* C2H6 adsorbed on Al-terminated D023-ZrAl3(110): detailed balance with unit sticking on optB88-vdW//rev-vdW-DF2 (remark: the same calculation in rev-vdW-DF2 missed its lab check on binding energies) base-10 logarithm of the desorption rate constant in s⁻¹ at 200 °C 11.3, base-10 logarithm of the desorption rate constant in s⁻¹ at 300 °C 11.6, base-10 logarithm of the desorption rate constant in s⁻¹ at 400 °C 11.7
* Al(CH3)F2* on Rh(100): detailed balance with unit sticking on RPBE//rev-vdW-DF2 (remark: the same calculation in rev-vdW-DF2 missed its lab check on binding energies; some starts fell apart, so it may be short-lived) base-10 logarithm of the desorption rate constant in s⁻¹ at 200 °C 12.1, base-10 logarithm of the desorption rate constant in s⁻¹ at 300 °C 12.8, base-10 logarithm of the desorption rate constant in s⁻¹ at 400 °C 13.2